compound & space group & case & theory & remark & result \\
\hline
CCCC* → CCC* + C* step on the tetragonal WSi$_{2}$(112) surface with Si termination & - & - & RPBE//rev-vdW-DF2 & not checked against measurements; the surface itself rearranges & reaction energy (each species adsorbed separately) 0.14 eV \\
Rh & Fm-3m & Va$_{\mathrm{Rh}}$, larger 256-site supercell & RPBE & the same calculation in r2SCAN missed its lab check on diffusion in compounds, but not in pure metals & formation energy 1.67 eV \\
Re_3 on graphene & - & lowest-energy geometry found, no chemical reaction with the support & r²SCAN+rVV10 & this method missed its lab check & binding energy per atom against isolated adatoms (positive if bound) 2.86 eV; energy to detach one atom as an isolated adatom 3.96 eV; energy per atom relative to the bulk metal 4.89 eV; binding energy per atom against free atoms (positive if bound) 3.07 eV \\
an O vacancy with added NH near the interface of amorphous Al2O3 on amorphous InGaZn4O7 & - & 0.2 Å into the amorphous Al2O3 from interface 1 & HISS & one site in one model; one charge is only metastable; the glass itself may hold the carrier; the passivant doesn't stay bonded at the defect; the same calculation in HSE06 missed its lab check & transition level above valence band of amorphous InGaZn4O7 (0/-2) 4.37 eV \\
interstitial O in amorphous In-Ga-Zn oxide (In:Ga:Zn = 1:1:2) & - & charge -2, as an oxide ion, with O bonded to Zn at 1.90 Å, Ga at 2.03 Å, Zn at 2.07 Å, In at 2.17 Å & DFT (r2SCAN) & a learned potential made the glass & highest harmonic wavenumber of the defect's atoms, with the host held 579 cm-1; Bader charge of that O -1.29 e \\
α-cristobalite SiO$_{2}$(101) with single silanols (one OH per surface Si) at 4.9 per nm² & - & reaction O-HfCl3* + H → O-HfCl2* + HCl (ligand's removal by a hydrogen atom; following O-H* + HfCl4 → O-HfCl3* + HCl; the grafted Hf is bonded to one O and one OH of the surface), 1.63 nm² surface cell & HSE06-D3(BJ)//r²SCAN+rVV10 & not checked against measurements; a lower path may exist; no saddle was found & activation barrier (from the adsorbed state) 0.82 eV; overall barrier (largest rise from any state to a later one, desorption included) 0.83 eV \\
S substituting for Co at the Σ3 (112)[1-10] symmetric tilt grain boundary in fluorite CoSi2 & - & substituting for Co 1.3 Å from the boundary plane, one solute atom per 1.04 nm² & DFT (r2SCAN) & not checked against measurements & segregation energy from a substitutional site in bulk CoSi2 (negative if bound) 0.63 eV \\
SiHCl$_{3}$* → SiCl$_{3}$* + H* on Ru(0001) & - & - & rev-vdW-DF2 & it probably has a faster way to split; the saddle is mainly another motion than the bond's breaking & Si-H distance in the transition state (breaking bond) 1.48 Å; magnitude of the transition state's imaginary frequency (rigid slab) 25 cm-1; net Bader charge on the adsorbate in the transition state -0.01 e; zero-point correction to the forward barrier 0.00 eV \\
Ni$_{4}$SiY & Cmmm & structure optimized with r2SCAN, axes chosen so that b > a > c & r²SCAN with spin–orbit coupling + Boltzmann transport with a constant mean free path & the same calculation in r2SCAN missed its lab check & ordinary weak-field Hall coefficient at 295 K (negative if electron-like) (field along a) 0.738 ×10⁻¹⁰ m³/C; ordinary weak-field Hall coefficient at 295 K (negative if electron-like) (field along b) 0.357 ×10⁻¹⁰ m³/C; ordinary weak-field Hall coefficient at 295 K (negative if electron-like) (field along c) -0.444 ×10⁻¹⁰ m³/C; ordinary weak-field Hall coefficient at 295 K (negative if electron-like) (averaged over directions) 0.217 ×10⁻¹⁰ m³/C \\
Ge$_{4}$Ni$_{4}$Sc$_{3}$ & Immm & lattice parameters a < b < c & DFT (r2SCAN) & - & lattice constant a 3.892 Å; lattice constant b 6.572 Å; lattice constant c 12.839 Å \\
bilayer of a-HfO$_{2}$ on top of a-InGaZn$_{4}$O$_{7}$ & - & O atom (bonded to 1 Zn at 1.95 Å and 2 Hf at 2.05 to 2.16 Å; 4.1 Å from the defect's centre; at the interface) at an O vacancy with added 2 H (charge +4; 1.2 Å into the amorphous InGaZn4O7 from the interface) in a stack & PBEsol ΔSCF on HSE06 geometries & atoms' shifts narrowly missed their lab check; one small model of the interface; includes a wider rearrangement of the stack; the passivant doesn't stay bonded at the defect & core-level O 1s binding-energy shift (relative to the mean line inside the amorphous InGaZn4O7 without the defect) -0.22 eV; initial-state part of the O 1s shift (relative to the mean line inside the amorphous InGaZn4O7 without the defect) -0.36 eV; final-state (screening) part of the O 1s shift (relative to the mean line inside the amorphous InGaZn4O7 without the defect) 0.14 eV \\
a-SiO$_{2}$ (1 OH per 6 Si, Si$_{36}$O$_{75}$H$_{6}$ supercell) & - & one CO molecule & transition-state theory on rev-vdW-DF2 on r²SCAN+rVV10 geometries & not checked against measurements; the glass is a bond-switching model; uncertain by an order of magnitude or more; a real film may be far more permeable; in some cells one of the path's saddles is unconfirmed, so the barrier may be too low, or what the saddle joins is unconfirmed, or the top is approximate, as no saddle converged & log10 of the permeability in mol/(m s Pa) (dilute gas, 25 °C, median over 5 cells) -26.4; log10 of the permeability in mol/(m s Pa) (dilute gas, 200 °C, median over 5 cells) -22.1; log10 of the permeability in mol/(m s Pa) (dilute gas, 400 °C, median over 5 cells) -19.9 \\
aqueous-phase reaction in which the HO$_{2}$⁻ anion oxidizes the Si-H bond of a SiH(SiH$_{3}$)$_{2}$-H cluster used to model silicon & - & 3 extra explicit H2O, [etchant] = 1 M, multistep oxidation pathway & DLPNO-CCSD(T)/CBS//B3LYP-D4 plus ωB97M-V/SMD solvation & this method missed its lab check; the change with temperature is unreliable & log10 of the Eyring rate per bond in s⁻¹ (80 °C, 1 mol/L of etchant) 1.0 \\
the seventh transition state in the aqueous oxidation of the Si-Sn bond of SiF3-SnH3 (a cluster model of SiGeSn) by HO2⁻ & - & 3 further explicit waters, etchant at 1 mol/L, multistep oxidation; at this point: Si-O breaks & ωB97M-V/SMD//B3LYP-D4 & - & Si-Sn Wiberg bond order (bond to the leaving group) 0.80; intrinsic atomic orbital charge on the central Si 1.63 e; intrinsic atomic orbital charge on the leaving Sn 0.35 e \\
a single Pd adatom on Co(0001) & - & - & transition-state theory on RPBE & the same calculation in r2SCAN+rVV10 missed its lab check on barriers & rate per path of hopping in the easiest direction (25 °C) 3.2e+10 s⁻¹; rate per path of hopping in the easiest direction (100 °C) 7.1e+10 s⁻¹ \\
reaction IrO(chd)* → Ir(chd)* + O* on Ir(211) & - & chd: 1,3-cyclohexadiene & rev-vdW-DF2 & this method puts whole depositions too far uphill & reaction energy (each species adsorbed separately) -0.98 eV \\